We ran DFT-HSE06 on Bi<sub>2</sub>O<sub>2</sub>S (Pnnm) and found that its calculated least direct gap is 2.04 eV and its calculated band gap with spin-orbit coupling is 1.26 eV. When Tl<sub>3</sub>(SeO<sub>4</sub>)F (P-43m) is calculated with DFT-HSE06, the volume is 21.3 Å³/atom. We ran r2SCAN+U on Na<sub>3</sub>FeO<sub>4</sub> (Pmn2<sub>1</sub>) and found that its calculated least direct gap is 1.01 eV. When KAgSe (P6<sub>3</sub>/mmc) is calculated with DFT-r2SCAN, the formation energy is -0.82 eV/atom. When LuScO<sub>3</sub> (Pnma) is calculated with DFT-PBEsol, the mean linear thermal expansion at 300 K in the full quasi-harmonic approximation by PBEsol is 6.7 10⁻⁶/K and the share of the positive part of the expansion at 300 K that modes with a negative Grüneisen parameter cancel, by PBEsol is 0.0 %. We ran r2SCAN+rVV10 on KTaF6 (F-43m) and found that its shear modulus is 1 GPa and its Young's modulus is 3 GPa. When V<sub>2</sub>F<sub>9</sub> (P1) is calculated with r2SCAN+U, the magnetic moment is 0.09 μB/atom. We ran vdW-DF-cx on BiSnBr<sub>2</sub> (P-3m1) and found that its formation energy is -0.52 eV/atom. When Ra<sub>2</sub>Ba<sub>3</sub>Br<sub>10</sub> (Amm2) is calculated with r2SCAN+rVV10, the formation energy is -2.52 eV/atom. When MnTiF<sub>6</sub> (Fm-3m) is calculated with r2SCAN+U, the formation energy is -3.41 eV/atom. When Cs3VO4 (P213) (no spin) is calculated with r2SCAN+U, the formation energy is -2.29 eV/atom. We ran r2SCAN+U on double perovskite Mn<sub>2</sub>FeSbO<sub>6</sub> and found that its calculated least direct gap is 1.54 eV.